BEEF-vdW run on YAgSn2S4 in P2/m finished: formation energy from the elements = -0.89 eV atom⁻¹